First-principles data

- tetragonal NiHfAs2 (P4/nmm, No. 129): PET-OMat-S (machine-learned potential) bulk elastic modulus 130 GPa
- Ag2ZnBr4 (P-42m): PBEsol bulk elastic modulus 16 GPa
- tetragonal AgCu7 (P4/mmm, No. 123): PET-OMat-S (machine-learned potential) bulk elastic modulus 132 GPa
- orthorhombic Ti3CN2 (Cmcm, No. 63): MACE-MPA-0 (machine-learned potential) bulk elastic modulus 286 GPa